Calculated properties

* Si: the Si(001) surface with 1 Ge and 3 O added, and 1 Si removed, structure 6bac0f: PBEsol energy from the start -4.14 eV